DFT-PBEsol gives the v_B-O_N associate in h-BN in P63/mmc, hexagonal (at the experimental lattice constants, -1 charge state, C_2v symmetry) an average O–B bond length over 2 bonds to the defect O of 1.372 Å.